Simulation summary

* Mg4 Sn3 Zn1 (P4/mmm), (110) surface plane, 11.3 Å film: HISS (remark: doubtful: it includes the strain energy of another functional's geometry) γ_surf 0.6 J/m2